Computed values

HoPt₇Ge₂ (space group I4/mmm)
functional: r²SCAN
electron–phonon coupling constant times mean square phonon energy in r2SCAN: 38 meV²
Allen–Dynes logarithmic average frequency: 11.7 meV